First-principles data

At the DFT-r2SCAN level, C (Fd-3m) (compressive loading in the [100] direction, uniaxial stress state) shows a length of the most stretched C–C bond at 0% compressive strain of 1.541 Å, a length of the most stretched C–C bond at 0.8% compressive strain of 1.538 Å, a length of the most stretched C–C bond at 2% compressive strain of 1.533 Å, a length of the most stretched C–C bond at 4% compressive strain of 1.526 Å, a length of the most stretched C–C bond at 6% compressive strain of 1.519 Å and a length of the most stretched C–C bond at 8% compressive strain of 1.514 Å.